compound, symmetry, case, method, remark, result
MoCu₃Se₄, "P4̄3m, no. 215", "Se-site S, sublattice concentration 1/16", DFT (LDA), -, average DOS within approximately ±0.4 eV of the Fermi level 0.771 states/eV per atom
TaPd2Cu, I4/mmm, -, TM, -, average DOS within approximately ±0.4 eV of the Fermi level 0.519 states/eV per atom
BaPtN, P42/mmc, "neutral N vacancy, 24-atom cell", AM05, -, average DOS within approximately ±0.4 eV of the Fermi level 0.397 states/eV per atom
Co₅Ni₂Al₇, "P1̄, no. 2", "neutral Al-on-Co antisite defect (site 1 of 3), periodic cell with 28 atoms", DFT (r2SCAN), -, average DOS within approximately ±0.4 eV of the Fermi level 0.310 states/eV per atom; spin polarisation near the Fermi level 18.70 %; total magnetic moment per cell 6.318 Bohr magnetons; largest atomic spin magnetic moment 0.889 Bohr magnetons
ScCuIn, "P6₃/mmc, no. 194", "Sc-site Nb, sublattice concentration 1/12", DFT (LDA), -, average DOS within approximately ±0.4 eV of the Fermi level 0.654 states/eV per atom
Ti₄NiAgAl₆, "Imm2, no. 44", "neutral Al vacancy (site 3 of 6), periodic cell with 24 atoms", HSEsol, -, average DOS within approximately ±0.4 eV of the Fermi level 0.523 states/eV per atom
mitrofanovite Pt₃Te₄, "R3̄m, no. 166", -, r2SCAN+SOC, -, average DOS within approximately ±0.4 eV of the Fermi level 0.335 states/eV per atom
Hf₂WGa₂, "P4/mbm, no. 127", "neutral W-on-Hf antisite defect, periodic cell with 30 atoms", DFT-PBEsol, -, average DOS within approximately ±0.4 eV of the Fermi level 0.497 states/eV per atom
NaTi₅Se₈, "C2/m, no. 12", -, GFN1-xTB (tight binding), doubtful: it relaxed to a cell whose proportions differ from the given one's by over 8%, average DOS within approximately ±0.4 eV of the Fermi level 2.071 states/eV per atom
NiPd3Cu2Sn2, Pmmm, -, MS1, -, average DOS within approximately ±0.4 eV of the Fermi level 0.482 states/eV per atom
CoCuAl₂, "Fm3̄m, no. 225", -, DFT (r2SCAN), -, average DOS within approximately ±0.4 eV of the Fermi level 0.514 states/eV per atom
Mg4Ta3TiN8, R-3m, "O substituting for N (next to 3 Mg, 2 Ta and 1 Ti), 1 in 16", r2SCAN+D3(BJ), -, average DOS within approximately ±0.4 eV of the Fermi level 0.276 states/eV per atom
ordered NbSe₀.₂₅S₁.₇₅, "P3m1, no. 156", -, DFT (LDA), -, average DOS within approximately ±0.4 eV of the Fermi level 0.539 states/eV per atom
Ge₆SiC, "P1, no. 1", "neutral Ge vacancy (site 6 of 6), periodic cell with 32 atoms", BEEF-vdW, -, average DOS within approximately ±0.4 eV of the Fermi level 0.232 states/eV per atom
TiAlV₂C₄, "P1̄, no. 2", "neutral C vacancy (next to 2 Al, 1 Ti and 3 V), periodic cell with 32 atoms", hybrid DFT (HSE06), -, average DOS within approximately ±0.4 eV of the Fermi level 0.253 states/eV per atom
BaScAu, "P4/nmm, no. 129", "Sc-site Lu, sublattice concentration 1/8", DFT-PBEsol, -, average DOS within approximately ±0.4 eV of the Fermi level 1.236 states/eV per atom